r2SCAN meta-GGA predicts that an In atom (bonded to 5 O; to 4 O without the defect; 2.62 Å from the defect) at an O vacancy (charge 0; the missing O was bonded to 2 In and 1 Zn; nearest metals In at 2.0 Å, Zn at 2.1 Å, In at 2.6 Å, In at 2.7 Å and Ga at 3.4 Å) in amorphous In-Ga-Zn oxide (In:Ga:Zn = 3:1:1) (remark: not checked against measurements; a learned potential made the glass; it may ionize in a larger cell; with the core hole its sign may differ) has an initial-state In 1s core-level binding energy shift relative to the In average in the defect-free film of 0.31 eV and a change in the atom's initial-state In 1s binding energy on introducing the defect of -0.13 eV.